Calculated properties

Calculations on La3Pd2Cu4 (C2/m, No. 12) with r²SCAN yield a wavelength (dip in reflectance) of 600 nm and a reflectance (dip in reflectance) of 41 %.
Calculations on KYCu2Sb2 (P-3m1, No. 164) with r2SCAN+rVV10 yield a wavelength (dip in reflectance) of 400 nm and a reflectance (dip in reflectance) of 35 %.
With r²SCAN, we obtain for RhAgZn6 (Pmm2, No. 25) a wavelength (dip in reflectance) of 470 nm and a reflectance (dip in reflectance) of 49 %.
With r²SCAN, we obtain for Mg3Ag4Al2 (C2/m, No. 12) a wavelength (dip in reflectance) of 660 nm and a reflectance (dip in reflectance) of 70 %.
Calculations on SrLaMg4 (F-43m, No. 216) with r²SCAN yield a wavelength (dip in reflectance) of 440 nm and a reflectance (dip in reflectance) of 43 %.
Calculations on Ho2NiSn6 (Cmmm) with r²SCAN yield a wavelength (dip in reflectance) of 470 nm and a reflectance (dip in reflectance) of 53 %.
Calculations on Ba4AgAuO (Cmcm, No. 63) with r²SCAN yield a wavelength (dip in reflectance) of 460 nm and a reflectance (dip in reflectance) of 21 %.
Calculations on ordered Ga0.5Al0.5Bi (R3m, No. 160) with r2SCAN+rVV10 yield a wavelength (dip in reflectance) of 470 nm and a reflectance (dip in reflectance) of 38 %.
With r²SCAN, we obtain for Y4PtAsSe2 (P2/m, No. 10) a wavelength (dip in reflectance) of 670 nm and a reflectance (dip in reflectance) of 17 %.
With r²SCAN, we obtain for Zr2NiAs (Amm2, No. 38) a wavelength (dip in reflectance) of 740 nm and a reflectance (dip in reflectance) of 49 %.
With r²SCAN, we obtain for Sc8CN3 (R-3m) a wavelength (dip in reflectance) of 450 nm and a reflectance (dip in reflectance) of 23 %.
Calculations on La6FeNiIn2 (I4mm, No. 107) with r²SCAN yield a wavelength (dip in reflectance) of 400 nm and a reflectance (dip in reflectance) of 43 %.
With r²SCAN, we obtain for Lu3C2H (Immm, No. 71) a wavelength (dip in reflectance) of 470 nm and a reflectance (dip in reflectance) of 32 %.
With r²SCAN, we obtain for Sc3Rh3Ge2Si (P-62m, No. 189) a wavelength (dip in reflectance) of 500 nm and a reflectance (dip in reflectance) of 42 %.
Calculations on Sc5TaIr6 (Immm, No. 71) with r²SCAN yield a wavelength (dip in reflectance) of 430 nm and a reflectance (dip in reflectance) of 41 %.
With r²SCAN, we obtain for La5Si3C (P63/mcm) a wavelength (dip in reflectance) of 690 nm and a reflectance (dip in reflectance) of 42 %.
With r²SCAN, we obtain for Ag9Zn2Al (P4/mmm, No. 123) a wavelength (dip in reflectance) of 580 nm and a reflectance (dip in reflectance) of 75 %.
Calculations on Y2NiGa10 (I4/mmm) with r²SCAN yield a wavelength (dip in reflectance) of 410 nm and a reflectance (dip in reflectance) of 60 %.
Calculations on Ca2YHfBi4 (P2/m, No. 10) with r2SCAN+rVV10 yield a wavelength (dip in reflectance) of 500 nm and a reflectance (dip in reflectance) of 30 %.
With r²SCAN, we obtain for CrMnFeGe (F-43m, No. 216) a wavelength (dip in reflectance) of 460 nm and a reflectance (dip in reflectance) of 49 %.
Calculations on Sr2NiPtZn6 (Fm-3m, No. 225) with r²SCAN yield a wavelength (dip in reflectance) of 540 nm and a reflectance (dip in reflectance) of 38 %.
Calculations on TiNiCuGa (F-43m, No. 216) with r²SCAN yield a wavelength (dip in reflectance) of 620 nm and a reflectance (dip in reflectance) of 41 %.
Calculations on Ti4C2AsTe (P-6m2, No. 187) with r²SCAN yield a wavelength (dip in reflectance) of 430 nm and a reflectance (dip in reflectance) of 39 %.
Calculations on Pd5AlP (P4/mmm) with r²SCAN yield a wavelength (dip in reflectance) of 720 nm and a reflectance (dip in reflectance) of 61 %.
With r²SCAN, we obtain for Ni6Cu2N (Fm-3m, No. 225) a wavelength (dip in reflectance) of 530 nm and a reflectance (dip in reflectance) of 50 %.
With r²SCAN, we obtain for Ti3SnC (Cmcm, No. 63) a wavelength (dip in reflectance) of 620 nm and a reflectance (dip in reflectance) of 44 %.
Calculations on La2AgSn3 (Fmmm, No. 69) with r²SCAN yield a wavelength (dip in reflectance) of 500 nm and a reflectance (dip in reflectance) of 46 %.
With r²SCAN, we obtain for YNiCuSn2 (I-4m2, No. 119) a wavelength (dip in reflectance) of 610 nm and a reflectance (dip in reflectance) of 43 %.
Calculations on La3PdPt2Pb3 (P-62m, No. 189) with r²SCAN yield a wavelength (dip in reflectance) of 430 nm and a reflectance (dip in reflectance) of 43 %.
With r²SCAN, we obtain for Mg2Au3Al (Cmmm, No. 65) a wavelength (dip in reflectance) of 740 nm and a reflectance (dip in reflectance) of 79 %.
With r²SCAN, we obtain for Ta3W (P4/mmm, No. 123) a wavelength (dip in reflectance) of 580 nm and a reflectance (dip in reflectance) of 44 %.
Calculations on Sc2IrZn (P4/mmm, No. 123) with r²SCAN yield a wavelength (dip in reflectance) of 390 nm and a reflectance (dip in reflectance) of 34 %.